MS1 gives a neutral platinum vacancy defect (next to 4 In and 8 Pt) in WPt$_6$In (space group P4/mmm) (32 atoms/cell) a density of states within about 0.4 eV of the Fermi energy of 0.641 states/eV per atom.

DFT (PBEsol) predicts that the neutral oxygen interstitial in CaPtP (space group P2$_1$3) (24 atoms/cell) has a density of states within about 0.4 eV of the Fermi energy of 0.344 states/eV per atom.

DFT (r2SCAN) gives a germanium-for-gallium substitution in MoMnGaC (space group P$\bar{3}$m1) (1 of 8 replaced) a density of states within about 0.4 eV of the Fermi energy of 0.430 states/eV per atom, a spin polarization P close to the Fermi level of -21.01 %, a net spin magnetic moment per cell of 18.61 μB and a maximum local spin moment of 2.448 μB.

DFT (PBEsol) gives Li$_4$IrO$_5$ (space group I4/m) a density of states within about 0.4 eV of the Fermi energy of 0.480 states/eV per atom, a G$_{VRH}$ of 60.45 GPa, a VRH-averaged elastic modulus E of 146.3 GPa, an elastic tensor component C$_{11}$ of 98.87 GPa, an elastic tensor component C$_{12}$ of 33.13 GPa and an elastic tensor component C$_{13}$ of 83.66 GPa.

hybrid DFT (HSE06) predicts that CaYNi$_2$As$_2$ (space group P6$_3$/mmc) has a density of states within about 0.4 eV of the Fermi energy of 0.274 states/eV per atom.

DFT (PBEsol) predicts that the neutral nitrogen interstitial in Co$_2$PtNi (space group P4/mmm) (32 atoms/cell) has a density of states within about 0.4 eV of the Fermi energy of 1.158 states/eV per atom, a spin polarization P close to the Fermi level of -53.82 %, a net spin magnetic moment per cell of 35.29 μB and a maximum local spin moment of 1.813 μB.

DFT (PBEsol) gives Ag substituting for Pd (14-fold site) in Pd3B (space group Pnma) (4.17% Ag) a density of states within about 0.4 eV of the Fermi energy of 0.378 states/eV per atom.

DFT (PBEsol) predicts that a titanium-for-tantalum substitution in Ta$_2$V$_3$Rh (space group P6$_3$/mmc) (1 of 12 replaced) has a density of states within about 0.4 eV of the Fermi energy of 0.947 states/eV per atom.

DFT (r2SCAN) gives WV$_2$IrO$_8$ (space group Imm2) a density of states within about 0.4 eV of the Fermi energy of 0.228 states/eV per atom, a spin polarization P close to the Fermi level of 82.24 % and a maximum local spin moment of 1.430 μB.

DFT (PBEsol) predicts that BaPb$_3$ (space group R$\bar{3}$m) has a density of states within about 0.4 eV of the Fermi energy of 0.490 states/eV per atom.

vdW-DF-cx predicts that Sr2Ir2GaGe (space group P4mm) has a density of states within about 0.4 eV of the Fermi energy of 0.476 states/eV per atom.

DFT (r2SCAN) gives a neutral nickel-on-silver antisite in Ni$_7$Ag$_2$ (space group P$\bar{3}$1m) (27 atoms/cell) a density of states within about 0.4 eV of the Fermi energy of 1.135 states/eV per atom, a spin polarization P close to the Fermi level of -70.62 %, a net spin magnetic moment per cell of 14.46 μB and a maximum local spin moment of 0.725 μB.